Computed values

According to HSE, the In_Hf defect in HfO₂ (Pca2₁) (total spin moment of 1 μB in the -2 charge state and 0 μB in the -3 charge state) (remark: one charge is never the lowest (negative U); the same atoms are lower as another defect; such barriers missed their lab check, and real ones can be far lower) has a classical e⁻ capture barrier (CCD curve crossing, q_initial = -2) of 0.09 eV.

According to r²SCAN, the C_Si–Pt_Si complex in c-Si (total spin moment of 0 μB in the 0 charge state and 1 μB in the -1 charge state) (remark: such barriers missed their lab check, and real ones can be far lower) has a classical e⁻ capture barrier (CCD curve crossing, q_initial = 0) of 0.00 eV, an electron capture barrier from Marcus theory (initial charge state 0) of 0.00 eV and a Marcus activation energy for hole capture by the defect in charge state -1 of 1.40 eV.

According to r²SCAN, Al on Si's site next to C on Si's site in beta-Si3N4 (P63/m) (net spin 1 μB at charge -2 and 0 μB at charge -3) (remark: the pair isn't bound at some charges; such barriers missed their lab check, and real ones can be far lower) has a classical e⁻ capture barrier (CCD curve crossing, q_initial = -2) of 0.18 eV, an electron capture barrier from Marcus theory (initial charge state -2) of 0.12 eV and a Marcus activation energy for hole capture by the defect in charge state -3 of 0.71 eV.

According to r²SCAN, the V_Ti defect in anatase TiO₂ (I4₁/amd) (total spin moment of 2 μB in the 0 charge state and 1 μB in the -1 charge state, with a metastable structure in the -1 charge state) (remark: one charge is never the lowest (negative U); the host also self-traps holes; from an extrapolated curve; such barriers missed their lab check, and real ones can be far lower) has a classical barrier for hole capture at charge state -1 (configuration-coordinate diagram) of 0.01 eV and a Marcus activation energy for hole capture by the defect in charge state -1 of 0.00 eV.